Simulation summary

La₂ScTe (space group Cmme) was studied in DFT-r2SCAN, where its average DOS within approximately ±0.4 eV of the Fermi level equals 1.192 states/eV per atom.
Within DFT (LDA), PbSr₂RhO₅ (space group Immm) is found to have a calculated VBM–CBM gap of 0.00 eV.